Within HSE06, La₆LuScO₂ [Fm3̄m, no. 225] (biaxially strained by +0.5% in the (001) plane) is found to have a DOS within ~0.2 eV of E_F of 0.678 states/eV per atom, an energy relative to the unstrained structure of 0.415 meV atom⁻¹ and a mean biaxial stress (tension positive) of 0.460 GPa.
Within r2SCAN, HfNb2TaC4 [P2/m] is found to have a DOS within ~0.2 eV of E_F of 0.326 states/eV per atom.
VRuRhZn [F4̄3m, no. 216] was studied in BLYP, where its DOS within ~0.2 eV of E_F equals 0.384 states/eV per atom and its average Fermi velocity equals 2.272 10⁵ m/s.
Within PBEsol, ZnRh₃ [I4/mmm, no. 139] is found to have a DOS within ~0.2 eV of E_F of 0.716 states/eV per atom, an average Fermi velocity of 3.446 10⁵ m/s, a free-carrier plasma energy averaged over all directions of 4.515 eV, an unscreened plasma energy in the basal plane of 5.051 eV, a free-carrier plasma energy in the c direction of 3.183 eV and an orientation-averaged ρλ product of 10.62 10⁻¹⁶ Ω m².
NbMoSi₂C₄ [P3m1, no. 156] (at 4 GPa) was studied in TASK, where its DOS within ~0.2 eV of E_F equals 0.405 states/eV per atom.
BaZn₃Si [I4mm, no. 107] was studied in PBEsol+SOC, where its DOS within ~0.2 eV of E_F equals 0.410 states/eV per atom.
Within PBEsol, TiZn₅ [Cmmm, no. 65] (lattice fixed to that of HfZn₅) is found to have a DOS within ~0.2 eV of E_F of 0.474 states/eV per atom.
Ta₃W [Immm, no. 71] was studied in r2SCAN, where its DOS within ~0.2 eV of E_F equals 0.881 states/eV per atom, its average Fermi velocity equals 5.181 10⁵ m/s, its free-carrier plasma energy averaged over all directions equals 6.926 eV and its orientation-averaged ρλ product equals 6.520 10⁻¹⁶ Ω m².
Zr₃TeSe₅ [P31m, no. 157] (lattice fixed to that of Ti₃TeSe₅) was studied in GAM, where its DOS within ~0.2 eV of E_F equals 0.271 states/eV per atom.
Ni₂AuAg [Fm3̄m, no. 225] (lattice fixed to that of Ni₂AuSn) was studied in r2SCAN, where its DOS within ~0.2 eV of E_F equals 1.178 states/eV per atom, its average Fermi velocity equals 2.410 10⁵ m/s, its spin polarization near E_F equals -70.63 % and its highest spin magnetic moment among all atomic sites equals 0.469 μ_B.
Within HSE06, BaMg₂AgZn [I4mm, no. 107] is found to have a DOS within ~0.2 eV of E_F of 0.618 states/eV per atom.
Within r2SCAN, ordered Nb₀.₂₅Ta₀.₇₅ [Immm, no. 71] (at 8 GPa) is found to have a DOS within ~0.2 eV of E_F of 1.232 states/eV per atom and an average Fermi velocity of 4.790 10⁵ m/s.